Computed values

| Formula | Space group | Theory | Volume [A^3/atom] |
|---|---|---|---|
| Y₄HfRh₅ | P4/mmm | MACE-MPA-0 (machine-learned potential) | 19.8 |
| CsNaPo | P4/nmm | DFT-PBEsol | 41.6 |
| PdCuIn₄ | P4/mmm | r2SCAN+rVV10 | 21.0 |
| CoI2O6 | P21 | DFT-PBEsol | 14.0 |